{"compound": "Cd3Zn5S5Se3", "space_group": "Cm", "system": "neutral Cu interstitial, 32-atom cell, from the pure elements", "method": "r2SCAN+D3(BJ)-ATM", "ΔE_f [eV]": 2.67}
{"compound": "Ca2Cu2Sn intermetallic", "space_group": "C2/c, #15", "system": "(010) slab, film 5.6 angstroms in thickness", "method": "hybrid DFT (HSE06)", "electronic density of states near the Fermi level (within about 0.4 eV) [states/eV per atom]": 0.460}
{"compound": "Ti2Cu3Al intermetallic", "space_group": "P63/mmc, #194", "system": "neutral Al vacancy (V_Al), 36-atom simulation cell", "method": "hybrid DFT (HSE06)", "electronic density of states near the Fermi level (within about 0.4 eV) [states/eV per atom]": 0.441, "spin polarization near E_F [%]": 2.97, "highest spin moment of any atom [Bohr magnetons]": 1.400}
{"compound": "V6Mo intermetallic", "space_group": "C2/m, #12", "system": "(100) slab, film 17.8 angstroms in thickness", "method": "v2-sregTM", "electronic density of states near the Fermi level (within about 0.2 eV) [states/eV per atom]": 1.446}